Crystal & Symmetry & Theory & Remark & Result \\
\hline
TaRhPt & P63/mmc & HSE12s & - & second-order elastic constant C33 453.1 GPa; second-order elastic constant C44 55.80 GPa; νH 0.365; polycrystalline longitudinal sound velocity 4.773 km s⁻¹; vt (polycrystal) 2.199 km s⁻¹; Debye temperature from elastic constants 297.0 K \\
trigonal BaCoSiO6 & #149 & HSE & not the ground state & second-order elastic constant C33 160.8 GPa; second-order elastic constant C44 39.16 GPa; maximum site-projected spin moment 1.912 μ_B; νH 0.341; polycrystalline longitudinal sound velocity 6.074 km s⁻¹; vt (polycrystal) 2.983 km s⁻¹ \\